{"formula": "tetragonal Ba2Fe2OS2F2", "sg": "I4/mmm", "xc": "GGA-PBEsol", "density of states N(E) averaged over approximately E_F ± 0.2 eV [states/eV per atom]": 0.468, "spin polarization ratio near the Fermi energy [%]": -34.38, "maximum local spin moment [Bohr magnetons]": 3.144}
{"formula": "tetragonal Hf2Mo", "sg": "I4/mmm", "xc": "GGA-PBEsol", "density of states N(E) averaged over approximately E_F ± 0.2 eV [states/eV per atom]": 1.427, "average electron speed at the Fermi level [10⁵ m/s]": 3.247, "direction-averaged Drude plasma frequency [eV]": 5.337, "ab-plane unscreened plasma frequency [eV]": 5.787, "bare c-axis plasma frequency ω_p,c [eV]": 4.297, "direction-averaged ρλ [10⁻¹⁶ Ω m²]": 6.967}
{"formula": "cubic HfPdAgIn", "sg": "F-43m", "xc": "HSE", "density of states N(E) averaged over approximately E_F ± 0.2 eV [states/eV per atom]": 0.298, "average electron speed at the Fermi level [10⁵ m/s]": 6.631, "G_VRH [GPa]": 34.99, "aggregate Young's modulus Y (VRH) [GPa]": 96.63, "elastic modulus C11 [GPa]": 148.3, "elastic modulus C12 [GPa]": 128.8}
{"formula": "MoAuZn", "sg": "P4mm", "xc": "GGA-PBEsol", "density of states N(E) averaged over approximately E_F ± 0.2 eV [states/eV per atom]": 0.593, "G_VRH [GPa]": 59.53, "aggregate Young's modulus Y (VRH) [GPa]": 160.9, "elastic modulus C11 [GPa]": 315.6, "elastic modulus C12 [GPa]": 108.6, "elastic modulus C13 [GPa]": 144.2}